{"compound": "orthorhombic EuI2 (europous iodide)", "space_group": "No. 62", "system": "(100) surface, 12.1-Å-thick slab", "method": "PET-OMat-S+D3(BJ) (machine-learned potential)", "specific surface energy [J m-2]": 0.19}
{"compound": "tetragonal ScCoBN(100)", "space_group": "No. 129", "system": "8.2-Å-thick slab", "method": "DFT (LDA)", "remark": "doubtful: it includes the strain energy of another functional's geometry", "specific surface energy [J m-2]": 2.80}
{"compound": "monoclinic intermetallic Ta4Mo3(100)", "space_group": "No. 12", "system": "15.2-Å-thick slab", "method": "SevenNet-l3i5 (machine-learned potential)", "specific surface energy [J m-2]": 2.36}
{"compound": "trigonal intermetallic MnFe2Ni(11-20)", "space_group": "No. 156", "system": "7.3-Å-thick slab", "method": "MEAM (force field)", "specific surface energy [J m-2]": 2.03}
{"compound": "TbTi2Ga4", "space_group": "I4/mmm", "system": "(101) surface, 8.4 Å film", "method": "PET-OMat-S (machine-learned potential)", "specific surface energy [J m-2]": 1.24}
{"compound": "orthorhombic cobalt nickel silicide (CoNiSi2)", "space_group": "No. 26", "system": "(010) surface, 11.5-Å-thick slab", "method": "DFT (PBEsol)", "specific surface energy [J m-2]": 3.30}
{"compound": "orthorhombic intermetallic Ru3NiAl6(010)", "space_group": "No. 38", "system": "6.5-Å-thick slab", "method": "DFT (PBEsol)", "specific surface energy [J m-2]": 1.96}
{"compound": "tetragonal intermetallic CaPb(110)", "space_group": "No. 123", "system": "10.1-Å-thick slab", "method": "SOGGA", "remark": "doubtful: it includes the strain energy of another functional's geometry", "specific surface energy [J m-2]": 0.59}